DFT results

Task: estimate the r2SCAN on r2SCAN+rVV10 geometries result for a free-standing (001) film of 10 cation layers cut from rutile (P42/mnm) TiO2 (2×2 cell, with 8 H2O taken up on each face per 84 Å² cell) (remark: the same calculation in r2SCAN+rVV10 missed its lab check).
Answer: γ_surf (mean of both faces, relative to the crystal and free H2O at 0 K) -0.30 J m-2 and energy of adsorption on the initially bare film, per H2O (negative when energetically favoured) -1.137 eV

Q: What does r2SCAN on r2SCAN+rVV10 geometries give for an isolated slab with 5 metal-atom layers built from bulk P42/nmc Hf0.5Zr0.5O2 in the (101) orientation (4 HF adsorbed on each side of the slab per 45 Å² cell, Hf and Zr on alternating planes, indexed to a 3.6 × 3.6 × 5.2 Å bulk cell) (remark: not checked against measurements; it may have no barrier to the lower form; only metastable)?
A: The γ_surf (mean of both faces, relative to the crystal and free HF at 0 K) is -1.02 J m-2, the E_form from bulk monoclinic P21/c and free molecular HF at 0 K is -173.5 meV per cation and the energy of adsorption on the initially bare film, per HF (negative when energetically favoured) is -1.617 eV.

Task: estimate the r2SCAN+rVV10 result for an isolated slab with 8 metal-atom layers built from bulk P42/nmc ZrO2 in the (110) orientation (indexing cell 3.6 Å × 3.6 Å × 5.2 Å, H2O uptake of 2 per 26 Å² per side) (remark: this method missed its lab check).
Answer: γ_surf (mean of both faces, relative to the crystal and free H2O at 0 K) -0.23 J m-2 and energy of adsorption on the initially bare film, per H2O (negative when energetically favoured) -1.872 eV

Task: estimate the PBEsol on r2SCAN+rVV10 geometries result for a free-standing HfO2 slab (parent phase: polar orthorhombic Pca21, orientation: (011), cation layers: 12) (c-axis polarization, per 37 Å² cell: 1 extra F⁻ on the positive side, 1 F in place of O on the negative side) (remark: not checked against measurements).
Answer: γ_surf (mean of both faces, relative to the crystal and free HF and H2O at 0 K) 0.96 J m-2, energy measured from bulk monoclinic (P21/c) and reservoirs of free HF and H2O at 0 K 244.7 meV per cation, bulk energy difference ΔE, parent phase minus monoclinic (P21/c) phase 60.0 meV per cation, energy change relative to the clean slab per surface charge pair added, with HF uptake and H2O release (negative if favourable) -4.816 eV and vacuum-level shift on going from the negatively to the positively polarised face 2.10 eV

Task: estimate the r2SCAN+rVV10 on rescaled PBEsol geometries result for the (3 -1 1) surface of TiN (Fm-3m) (unreconstructed, vicinal to (100), lowest-energy edge termination in PBEsol at midway chemical potentials, whose least coordinated atom is N with 3 neighbours, with 0.5 more N atoms per period than the crystal and its terraces would have) (remark: not checked against measurements).
Answer: γ_surf (chemical potentials midway between the pure elements' limits) 2.66 J m-2

Task: estimate the optB88-vdW//rev-vdW-DF2 result for IrSi(0 0 1) (Pnma, orthorhombic) (outer planes as cut: Si/Si/Ir/Ir at depths of 0.0/0.8/1.7/2.3 Å, axes: 5.6 × 3.3 × 6.3 Å) (remark: not checked against measurements).
Answer: γ_surf (at mid-range chemical potentials) 2.37 J m-2

Q: What does r2SCAN+rVV10 give for free-standing α-Al2O3 in the corundum structure (R-3c, (01-12) slab, thickness = 8 cation layers) (indexing cell 4.8 Å × 4.8 Å × 13.0 Å, H2O uptake of 3 per 24 Å² per side) (remark: this method missed its lab check)?
A: The γ_surf (mean of both faces, relative to the crystal and free H2O at 0 K) is -0.68 J m-2 and the energy of adsorption on the initially bare film, per H2O (negative when energetically favoured) is -1.449 eV.

Task: estimate the r2SCAN+rVV10 on rescaled PBEsol geometries result for the (3 -1 1) facet of Cu (Fm-3m, cubic) (off-cut from (100), not reconstructed) (remark: not checked against measurements).
Answer: γ_surf 2.11 J m-2

Q: What does one-shot HSE06 on r2SCAN+rVV10 orbitals and geometries give for a free-standing (110) film of 6 cation layers cut from α-PbO2-type (Pbcn) SnO2 (indexed on a 4.7 × 5.7 × 5.2 Å cell, bare) (remark: not checked against measurements)?
A: The γ_surf (mean of both faces) is 1.40 J m-2, the total energy referenced to the bulk rutile structure (space group P42/mnm) is 343.0 meV per cation and the energy of the bulk counterpart above bulk rutile (P42/mnm) is 59.5 meV per cation.

Task: estimate the LDA on r2SCAN+rVV10 geometries result for a free-standing (100) film of 12 cation layers cut from rock salt (Fm-3m) GaN (bare) (remark: not checked against measurements).
Answer: γ_surf (mean of both faces) 1.25 J m-2, E_rel (ref. bulk WZ, P63mc) 988.0 meV per cation, energy of the crystal that it was cut from relative to the bulk wurtzite (P63mc) phase 872.5 meV per cation and magnitude of the vacuum-level step across the film 0.00 eV

Task: estimate the HSE06 on r2SCAN+rVV10 geometries result for an isolated slab of 3 cation layers cleaved from bulk rutile GeO2 (P42/mnm) along the (001) plane (uncovered surfaces, symmetry kept fixed) (remark: not checked against measurements; keeps its phase only while its symmetry is held).
Answer: γ_surf (mean of both faces) 2.40 J m-2, total energy referenced to the bulk rutile structure (space group P42/mnm) 1938.2 meV per cation and magnitude of the vacuum-level step across the film 0.00 eV

Task: estimate the PBEsol on r2SCAN+rVV10 geometries result for an isolated MgO(100) slab of 8 cation planes built from the B1 (Fm-3m) phase (pristine surfaces, 2D lattice optimized, areas of the initial as-cut cell) (remark: not checked against measurements).
Answer: γ_surf (mean of both faces) 1.00 J m-2, energy relative to the bulk rock salt (Fm-3m) phase 136.7 meV per cation and magnitude of the vacuum-level step across the film 0.00 eV

Task: estimate the rev-vdW-DF2 result for the (20-21) surface of Pd2Si (P-62m) (outer planes as cut: Si/Pd/Pd/Pd at depths of 0.0/0.1/0.7/1.4 Å) (remark: not checked against measurements; the surface reconstructs far from this termination).
Answer: γ_surf (at mid-range chemical potentials) 1.77 J m-2, γ_surf (Si-poor limit) 1.82 J m-2 and γ_surf (Si-rich limit) 1.73 J m-2